Calculated properties

Formula & Space group & Method & Remark & Bulk modulus B$_{0}$ [GPa] \\
\hline
Sr$_{2}$CuAsO & P2$_{1}$/m, no. 11 & r²SCAN & - & 63 \\
CuAlGe & F-43m & PET-MAD-S 1.6 (machine-learned potential) & - & 98 \\
Nb$_{4}$InB$_{2}$P & P$\bar{6}$m2, no. 187 & GGA-PBEsol & - & 179 \\
MoW3Cr2Pd2N2 & Fmmm & MACE-MPA-0 (machine-learned potential) & - & 280 \\
ScNiLiAl & Imm2, no. 44 & PET-OMat-S (machine-learned potential) & - & 85 \\
Co$_{2}$Al & Cmmm, no. 65 & MEAM (force field) & doubtful: it relaxed to a cell whose proportions differ from the given one's by over 8% & 183 \\
K2Rh2SeS3 & Cm & r²SCAN & - & 68 \\
Y$_{3}$PdZn$_{3}$Ge$_{2}$ & P$\bar{6}$2m, no. 189 & PET-OMat-S (machine-learned potential) & - & 79 \\